Simulation summary

formula  space group  system  theory  result  expt.
CsTaBr3  P6_3/mmc  -  r2SCAN meta-GGA  ρ_calc 5.747 g/cm³; average nearest-neighbor distance 2.903 Å; lattice constant a 8.252 Å; unit-cell parameter c 5.424 Å; average distance from the Br site to its 2 nearest neighbors 2.728 Å  -
InB5P3As3  Cm  +3% shear strain between [100] and [010]  SevenNet-0 (machine-learned potential)  E_strained − E_unstrained 1.622 meV atom⁻¹; tangential stress 1.193 GPa  -
Be3HgSe4  P-43m  -  SevenNet-0 (machine-learned potential)  V/N 20.5 Å³ per atom  -
24R-SiC  R3m  -  LAK  hole effective mass mh* harmonically averaged over directions 0.598 m_e  SiC (4H, P63mc): hole mass 1 m_e (300 K)
BaPtCdGa2  I-4m2  on the lattice of BaPtZnGa2  r2SCAN meta-GGA  average nearest-neighbor distance 2.795 Å; average distance from the Cd site to its 4 nearest neighbors 2.623 Å  -
AgAlGeO4  I-4  -  HSE06 hybrid DFT  theoretical Eg (direct) 2.494 eV  -
Zn4P6N12O  I-43m  -  HSE06 hybrid DFT  theoretical Eg (direct) 4.670 eV  -
Ga6AlN2As5  Cm  -  PET-OMat-S (machine-learned potential)  ΔEf -0.24 eV/atom  -
CuAg4  Immm  -  r2SCAN meta-GGA  V/N 16.2 Å³ per atom  -
NaCuBrI  P3m1  -  QSGW  theoretical bandgap energy 4.32 eV  -
Ga3BP4  I-42m  -  r2SCAN meta-GGA  average electron effective mass 0.32 m_e  -
EuHCl  P4/nmm  -  WC  largest atomic spin magnetic moment 6.826 μB  -
Cs2NaMnH6  P-3m1  spins 120° spiral  CAM-B3LYP  theoretical bandgap energy 5.95 eV  -
Li6PO5Br  F-43m  +0.5% biaxial strain in the (001) plane  GGA-PBEsol  E_strained − E_unstrained 0.074 meV atom⁻¹; direction-averaged in-plane stress σip (positive for tension) 0.555 GPa  -
Hf3ZrIn2C2  P-3m1  P-3m1 order with 0% unlike pairs  r2SCAN meta-GGA  ρ_calc 10.30 g/cm³; average nearest-neighbor distance 2.489 Å; lattice constant a 3.322 Å; unit-cell parameter c 29.70 Å  -
La3FeAl2O9  Cmmm  +1.6% uniaxial strain along [010]  PET-OMat-S (machine-learned potential)  V/N 11.3 Å³ per atom  -